[DFT (PBEsol)] Nb2CP [P63/mmc, no. 194]: volume = 13.3 Å³ per atom